Simulation summary

the ninth transition state in the aqueous cleavage of the Si-N bond of Si(NH2)2F-NHSiH3 (a cluster model of silicon nitride) by water (helped by H2SO4), 3 further explicit waters, etchant at 1 mol/L, its parts already together, associative path; at this point: Si-N breaks | B3LYP-D4/C-PCM | Si–N(leaving group) distance: 3.101 angstrom | magnitude of the imaginary wavenumber: 54 cm^-1
second transition state in the aqueous cleavage of the Si-N bond of SiH3-NHSiH3 (a cluster model of hydrogen-rich nitride or polysilazane) by water (helped by H3PO4), 3 further explicit waters, etchant at 1 mol/L, associative path; at this point: Si-N breaks and H transfer | B3LYP-D4/C-PCM | Si–N(leaving group) distance: 2.200 angstrom | magnitude of the imaginary wavenumber: 644 cm^-1
first intermediate in the aqueous cleavage of the Si-N bond of SiF-NH at a corner of the cage Si4(NH)6, whose other corners bear H (a cluster model of silicon nitride) by HF2⁻, 3 further explicit waters, etchant at 1 mol/L, associative path; at this point: adduct | B3LYP-D4/C-PCM | Si–N(leaving group) distance: 1.754 angstrom
the first transition state in the aqueous cleavage of the Si-N bond of Si(OH)3-NH2 (a cluster model of silicon nitride) by water (helped by H3PO4), 3 further explicit waters, etchant at 1 mol/L, associative path; at this point: Si-O forms | B3LYP-D4/C-PCM | Si–N(leaving group) distance: 1.835 angstrom | magnitude of the imaginary wavenumber: 68 cm^-1 | Si-O distance (forming bond): 2.814 angstrom | angle between the forming bond and the leaving-group bond: 172 °
reactant complex of the gas-phase reaction HN(CH3)2 + Si(OH)3(Si(OH)3) → SiH(OH)3 + Si(OH)3(N(CH3)2), singlet; second reactant: a molecular model of an oxygen vacancy, which is an Si-Si bond; surface modeled: silica | ωB97X-D3(BJ) | Si-N internuclear distance for the bond formed in going from reactants to products: 3.61 angstrom | MBO(Si–N) for the bond formed during the reaction: 0.00
first transition state for Si-N bond cleavage in the silicon nitride cluster model Si(NHSiH₃)(NH₂)₂-NH₂ by H₃PO₄ in water, 3 further explicit waters, etchant at 1 mol/L, associative path; at this point: Si-O forms | B3LYP-D4/C-PCM | Si–N(leaving group) distance: 1.883 angstrom | magnitude of the imaginary wavenumber: 95 cm^-1 | Si-O distance (forming bond): 2.419 angstrom | angle between the forming bond and the leaving-group bond: 166 °
second intermediate in the H₂SO₄-assisted hydrolysis of the Si–N bond of Si(NHSiH₃)₃-NH₂ (silicon nitride cluster model) in aqueous solution, 3 further explicit waters, etchant at 1 mol/L, its parts already together, associative path; at this point: adduct | B3LYP-D4/C-PCM | Si–N(leaving group) distance: 1.989 angstrom | length of the new Si-O bond: 1.875 angstrom | angle θ between the newly formed bond and the bond to the leaving group (LG): 175 °
second intermediate in the aqueous cleavage of the Si-N bond of Si(OSiH3)3-NHSiH3 (a cluster model of silicon oxynitride) by F⁻, 3 further explicit waters, etchant at 1 mol/L, associative path; at this point: adduct | B3LYP-D4/C-PCM | Si–N(leaving group) distance: 2.057 angstrom
second intermediate in the aqueous cleavage of the Si-N bond of Si(OH)-NH at a corner of the cage Si4(NH)6, whose other corners bear H (a cluster model of silicon nitride) by F⁻, 3 further explicit waters, etchant at 1 mol/L, associative path; at this point: adduct | B3LYP-D4/C-PCM | Si–N(leaving group) distance: 2.038 angstrom | length of the new Si-F bond: 1.731 angstrom | angle θ between the newly formed bond and the bond to the leaving group (LG): 173 °
third transition state for Si–N bond cleavage by aqueous HF in the silicon nitride cluster model Si(NH₂)₃-N(SiH₃)₂, 3 further explicit waters, etchant at 1 mol/L, associative path; at this point: Si-O forms | B3LYP-D4/C-PCM | Si–N(leaving group) distance: 1.766 angstrom | magnitude of the imaginary wavenumber: 130 cm^-1 | Si-O distance (forming bond): 2.788 angstrom | angle between the forming bond and the leaving-group bond: 171 °
the second intermediate in the aqueous cleavage of the Si-N bond of SiF3-N(SiH3)2 (a cluster model of silicon nitride) by two HF, 3 further explicit waters, etchant at 1 mol/L, its parts already together, associative path; at this point: adduct | B3LYP-D4/C-PCM | Si–N(leaving group) distance: 1.953 angstrom
the first intermediate in the aqueous cleavage of the Si-N bond of Si(NH2)3-NHSi(CH3)3 (a cluster model of SiCN) by HF, 3 further explicit waters, etchant at 1 mol/L, associative path; at this point: adduct | B3LYP-D4/C-PCM | Si–N(leaving group) distance: 1.731 angstrom | length of the new Si-F bond: 1.716 angstrom | angle θ between the newly formed bond and the bond to the leaving group (LG): 93 °